Simulation summary

Formula; Symmetry; System; Method; Remark; Result
alpha-quartz SiO2; -; complex of Ga replacing Si and the Cu interstitial, most favourable atomic arrangement for each defect charge; DD-r2SCAN; not checked against measurements; "relaxation volume (charge +1, Fermi level at the valence band top) 15.6 Å³; relaxation volume (charge +1, Fermi level at the conduction band bottom) 36.3 Å³"
GaN; -; complex of Mn replacing Ga and the F interstitial, most favourable atomic arrangement for each defect charge; hybrid DFT (HSE06); not checked against measurements; "relaxation volume (charge +1, Fermi level at the valence band top) 6.2 Å³; relaxation volume (charge +1, Fermi level at the conduction band bottom) 12.3 Å³; slope of the formation energy with tensile biaxial strain in the (001) plane (charge +1, Fermi level at the valence band top) -154 meV/%; slope of the formation energy with tensile strain under uniaxial stress along [100] (charge +1, Fermi level at the valence band top, minimum over orientations) -58 meV/%; slope of the formation energy with tensile strain under uniaxial stress along [100] (charge +1, Fermi level at the valence band top, maximum over orientations) -41 meV/%"
cubic Ag; Fm-3m, cubic; Ir substituting for Ag at the (111) coherent twin boundary; r2SCAN (VASP); -; relaxation volume (far from the fault) -10.7 Å³
beta-Ga2O3; C2/m, monoclinic; complex of Zr replacing Ga and a vacant Ga site, most favourable atomic arrangement for each defect charge; DD-r2SCAN; not checked against measurements; relaxation volume (charge 0) 5.1 Å³
AlN; -; complex of Ti replacing Al and Y replacing Al, most favourable atomic arrangement for each defect charge; hybrid DFT (HSE06); not checked against measurements; "relaxation volume (charge -1, Fermi level at the valence band top) 18.6 Å³; relaxation volume (charge -1, Fermi level at the conduction band bottom) 11.6 Å³; slope of the formation energy with tensile biaxial strain in the (001) plane (charge -1, Fermi level at the valence band top) -655 meV/%; slope of the formation energy with tensile strain under uniaxial stress along [100] (charge -1, Fermi level at the valence band top, minimum over orientations) -236 meV/%; slope of the formation energy with tensile strain under uniaxial stress along [100] (charge -1, Fermi level at the valence band top, maximum over orientations) -230 meV/%"
alpha-Al2O3; -; complex of C replacing O and Ga replacing Al, most favourable atomic arrangement for each defect charge; hybrid DFT (HSE06); not checked against measurements; "relaxation volume (charge -1, Fermi level at the valence band top) 9.7 Å³; relaxation volume (charge -1, Fermi level at the conduction band bottom) 1.5 Å³"
C-type Y2O3; -; Bi replacing Y, most favourable atomic arrangement for each defect charge; DFT (r2SCAN); not checked against measurements; "relaxation volume (charge -2, Fermi level at the valence band top) 16.5 Å³; relaxation volume (charge -2, Fermi level at the conduction band bottom) 7.8 Å³; slope of the formation energy with tensile biaxial strain in the (001) plane (charge -2, Fermi level at the valence band top, minimum over orientations) -161 meV/%; slope of the formation energy with tensile biaxial strain in the (001) plane (charge -2, Fermi level at the valence band top, maximum over orientations) -149 meV/%; slope of the formation energy with tensile strain under uniaxial stress along [110] (charge -2, Fermi level at the valence band top, minimum over orientations) -78 meV/%; slope of the formation energy with tensile strain under uniaxial stress along [110] (charge -2, Fermi level at the valence band top, maximum over orientations) -42 meV/%"
Si; -; complex of a substitutional Al impurity and a substitutional Pt impurity, most favourable atomic arrangement for each defect charge; hybrid DFT (HSE06); the spin is unsure; "relaxation volume (charge -1, Fermi level at the valence band top) 2.0 Å³; relaxation volume (charge -1, Fermi level at the conduction band bottom) 4.8 Å³; slope of the formation energy with tensile biaxial strain in the (001) plane (charge -1, Fermi level at the valence band top, minimum over orientations) -92 meV/%; slope of the formation energy with tensile biaxial strain in the (001) plane (charge -1, Fermi level at the valence band top, maximum over orientations) 23 meV/%; slope of the formation energy with tensile strain under uniaxial stress along [110] (charge -1, Fermi level at the valence band top, minimum over orientations) -141 meV/%; slope of the formation energy with tensile strain under uniaxial stress along [110] (charge -1, Fermi level at the valence band top, maximum over orientations) 55 meV/%"